Simulation summary

At the DFT-r2SCAN level, Ta3WB3 (R3m) (+2.25% strain applied along the [0001] axis) shows a lattice constant a of 3.194 Å, a lattice constant c of 30.91 Å, a density of 13.85 g/cm³, a mean distance to the nearest neighbour of 2.238 Å, a shortest distance from Ta to its first shell of neighbours of 2.236 Å and a longest distance from Ta to its first shell of neighbours of 2.295 Å.